Simulation summary

Formula; System; Method; Remark; Result
amorphous HfO2 with 6.7 OH per nm²; "surface Hf atom (bonded to 7 O; 2.5 Å below the adsorbate-free surface's top heavy atom) beside intact adsorbed AlMe3, coverage 0.84 per nm²"; r2SCAN on r2SCAN+rVV10 geometries; "one small patch, and a learned potential made the glass; a bond of the surface opens"; "Bader charge of Hf (ground state) 2.66 e; Bader charge of Hf (with the core hole, counting its charge) 2.81 e"
the aqueous equilibrium [BiCl2(H2O)6]⁺ ⇌ [BiCl2(OH)(H2O)2] + 3 H2O + H⁺; -; PBE0-D3(BJ)/SMD//B3LYP-D4 with no outer waters and a literature proton hydration energy; "the same calculation in ωB97M-V/SMD missed its lab check; the method's mean absolute error on like measurements is 4.1 log units"; pKa at 25 °C -1.7